Calculated properties

Within DFT-r2SCAN, tetragonal MgHg2Zn2S5 (I-4m2) is found to have a formation energy of -0.80 eV per atom.